Calculations on Al$_{4}$Cu$_{9}$Sr (R3c, #161) with r2SCAN yield a hydrogen adsorption energy calculated with the r²SCAN functional of -0.54 eV.
Calculations on the IrNi$_{40}$Te$_{32}$ (001) surface (Pm, #6) (slab: large) with r2SCAN yield a hydrogen adsorption energy calculated with the r²SCAN functional of -0.44 eV, a sulfur adsorption energy calculated with the r²SCAN functional of 0.36 eV and a r²SCAN adsorption energy difference ΔE_H* − ΔE_S* of -0.80 eV.
Calculations on the Cu$_{3}$NaO$_{12}$Ti$_{4}$ (100) surface (Im$\bar{3}$, #204) (slab: large) with r2SCAN yield a hydrogen adsorption energy calculated with the r²SCAN functional of -2.28 eV.
Calculations on the Ag$_{3}$Hg$_{2}$Sc (0001) surface (P$\bar{6}$2m, #189) (slab: large) with r2SCAN yield a hydrogen adsorption energy calculated with the r²SCAN functional of 0.10 eV, a r2SCAN-calculated adsorption energy E$_{ads}$ for CO of -0.96 eV and a r²SCAN adsorption energy difference ΔE_H − ΔE_CO of 1.06 eV.
Calculations on the B$_{6}$MgTa$_{2}$ (0001) surface (P6/mmm, #191) (slab: large) with r2SCAN yield a hydrogen adsorption energy calculated with the r²SCAN functional of -0.70 eV, a nitrogen adsorption energy calculated with the r²SCAN functional of 0.27 eV and a r²SCAN adsorption energy difference ΔE_H* − ΔE_N* of -0.98 eV.
With r2SCAN, we obtain for the (010) surface of Ta3SnB (Cmcm) (slab: large) a hydrogen adsorption energy calculated with the r²SCAN functional of 0.03 eV.
With r2SCAN, we obtain for the Co$_{2}$SbSnTi$_{2}$ (001) surface (P$\bar{4}$m2, #115) (slab: large) a hydrogen adsorption energy calculated with the r²SCAN functional of -0.60 eV, a r2SCAN-calculated adsorption energy E$_{ads}$ for CH$_{3}$ of 0.07 eV and a r²SCAN adsorption energy difference ΔE_H − ΔE_CH$_{3}$ of -0.68 eV.
With r2SCAN, we obtain for the manganese mononitride (010) surface (Cm, #8) a hydrogen adsorption energy calculated with the r²SCAN functional of -0.77 eV.